Computed values

[rVV10] InBiTe3 (No. 11), free-standing 2D crystal, layer count 2: ionization energy = 5.12 eV
[HSEsol] SnMg3Se4 (No. 121), (100) slab, thickness t = 15.4 Å: ionization energy = 5.72 eV